Simulation summary

WC run on C1 Ge1 Si2 (P-4m2, No. 115) (remark: doubtful: it includes the strain energy of another functional's geometry) finished: energy of mixing from SiGe and SiC in the F-43m structure = 401.4 meV/atom
DFT (PBE) run on C1 Ge3 Si4 (P-43m, No. 215) (remark: doubtful: it includes the strain energy of another functional's geometry) finished: energy of mixing from SiGe and SiC in the F-43m structure = 269.4 meV/atom
MACE-MPA-0 (machine-learned potential) run on C3 Ge1 Si4 (P-43m, No. 215) finished: energy of mixing from SiGe and SiC in the F-43m structure = 354.6 meV/atom